r²SCAN on HSE06 geometries gives the scandium-carbon pair (Sc_Si–C_i) in 4H-carborundum (P63mc) (4H polytype, charge 0, spin 1/2, on the quasi-cubic site of Si, about Cs symmetry, nucleus: C with 1 C at 1.29 Å, 1 Si at 1.75 Å and 1 Sc at 2.18 Å, part of the defect, 1.29 Å from the atom with the most spin) (remark: in a test radical the isotropic part was over 25% off the all-electron value) an isotropic ¹³C hyperfine coupling constant of 32.1 MHz and an axial component b of the carbon-13 hyperfine tensor (A∥ = a + 2b) of 22.6 MHz.

HSE06 ΔSCF on r²SCAN+rVV10 geometries predicts that a surface O atom (bonded to 3 La, and to Ti of the adsorbate; 1.0 Å below the adsorbate-free surface's top heavy atom) beside the adsorbed product of the step O-H* + TiCl4 → O-TiCl3* + HCl on hydroxylated hexagonal La2O3(0001) surface at a coverage of 10.0 OH nm⁻² (coverage 0.83 × 10¹⁴ cm⁻²) (remark: its lab check passed, but had no case like this; one of several forms of this termination; the surface is metastable, as it has a lower form; the substrate's O line converged slowly; the product may have lower forms; a little less sure, as it converged slowly) has an oxygen 1s core-electron binding energy shift (ΔCEBE) from the same level in the substrate of 1.53 eV.